Calculated properties

Calculations on a titanium-on-hafnium substitution next to an indium-on-hafnium substitution in monoclinic HfO₂ (P2₁/c) (ground-state structure at each charge state q) with DD-r²SCAN (remark: the pair may not be bound; not checked against measurements) yield a relaxation volume for q = -2, E_F at the VBM of 4.3 Å^3 and a ΔV_rel (q = -2, E_F = E_C) of 1.8 Å^3. With rev-vdW-DF2//r²SCAN+rVV10, we obtain for the reaction Si(acac)4* + 4 H* (on O) → Si vacancy holding 4 H + Si(acac)4(g) at a top Si atom (originally bonded to 4 O) on amorphous SiO₂ with 1.4 free OH per nm² (surface area of 1.45 nm² per cell) (remark: not checked against measurements; a state may be metastable; another Si also takes a fifth neighbour, which the equation doesn't show; one patch of a glass that a learned potential made; the site is in a strained three-membered ring; the surface is metastable, as it has a lower form) a desorption energy (E_des) of the etch product of 2.44 eV.